the aqueous reaction H2O + [BF2(OH)(OSiH3)]⁻ → [BF2(OH)2]⁻ + SiH3(OH) (undissociated solutes at 1 mol L⁻¹ in pure water, no explicit solvent molecules) was studied in LC-ωPBE-D3(BJ)/SMD//B3LYP-D4 (remark: checked against only a few measurements), where its ΔG of reaction (25 °C) equals 4.6 kJ/mol.
Within rev-vdW-DF2 with HSE06 band edges, the point defect Au(i) in h-boron nitride in P63/mmc (Δμ_i = 0 for all elements, relative to the elemental phases) (remark: a lower state may be missing; not checked against measurements) is found to have an E_form (E_F at midgap) of 4.62 eV and a thermodynamically stable charge state at E_F = E_VBM + E_g/2 of 1 e.
Within ωB97X-D3(BJ), the reactant complex of the gas-phase protolysis MoH2Cp2 + HI → MoH2CpI + CpH (singlet spin state) is found to have a Mo–C distance (bond broken in the reaction) of 2.23 Å, a MBO(Mo–C) for the bond broken during the reaction of 2.45, a H–I distance (bond broken in the reaction) of 1.66 Å, a MBO(H–I) for the bond broken during the reaction of 0.85, a Mo-I bond distance (bond that forms during the reaction) of 4.22 Å and a Mayer bond order for the molybdenum–iodine bond established in the course of the reaction of 0.05.
A surface Si atom (bonded to 3 Si, and to N of the adsorbate; 0.3 Å below the adsorbate-free surface's top heavy atom) beside intact adsorbed SiH3(NMe2) on bare (100)-oriented silicon surface with asymmetric dimers in a primitive (2×2) pattern (adsorbate coverage of 0.85 per nm²) was studied in r2SCAN ΔSCF on r2SCAN+rVV10 geometries (remark: its lab check passed, but had no case like this; at best metastable, as a reacted form is lower), where its Si 2p3/2 binding energy (referenced to the vacuum level of the adsorbate-free surface, calibrated to one measured line) equals 104.97 eV, its Si 2p3/2 binding energy shift relative to the substrate peak equals 0.72 eV, its Si 2p3/2 BE shift from the substrate line (initial-state part only) equals 0.62 eV and its final-state term of ΔE_B(Si 2p3/2) relative to the substrate peak equals 0.10 eV.
gaseous Ge(hfac) (name: (hexafluoroacetylacetonato)germanium) was studied in ωB97M-V//ωB97X-D3(BJ) (remark: not checked against measurements), where its first adiabatic ionization energy equals 7.07 eV.
The ligand transfer F* + HI → I* + HF, which hands I to a top Si atom (originally bonded to 3 O and 1 F) on crystalline SiO2 in the α-cristobalite form, (101) face, with 4.9 F atoms/nm² (cell area 1.63 nm²) was studied in RPBE//r2SCAN+rVV10 (remark: r2SCAN+rVV10 missed its lab check on barriers), where its intrinsic activation energy (relative to the adsorbed reactant) equals 1.91 eV, its transition-state energy relative to the separated reactants equals 2.02 eV, its reverse activation barrier relative to the adsorbed products equals 1.19 eV and its effective barrier including desorption, defined as the largest rise from any state to a later state equals 2.02 eV.
Within ωB97M-V/SMD//B3LYP-D4, the second intermediate in the aqueous cleavage of the Si-O bond of Si(OSiH3)2(CH3)-OSiH3 (a cluster model of a low-k organosilicate) by HF with acetic acid (3 further explicit waters, etchant at 1 mol/L, its parts already together, associative path; at this point: adduct) is found to have a Wiberg bond index of the Si–O bond to the leaving group of 0.32, an IAO atomic charge at the Si centre of 1.81 e, a q_IAO(leaving O) of -0.85 e and a Wiberg bond index of the newly formed Si–F bond of 0.47.
amorphous HfO2 after F-for-OH substitution at 5.0 nm⁻², from an initial OH coverage of 6.7 nm⁻² (cell area 1.20 nm²) was studied in r2SCAN+rVV10 (remark: a rebuilt layer, which a real surface needn't reach; from a provisional projection; one patch of a glass that a learned potential made), where its average F–Hf ICOHP of added F bonded to 2 Hf equals -3.93 eV and its mean F-Hf bond order (ICOBI) for added F bonded to 2 Hf equals 0.40.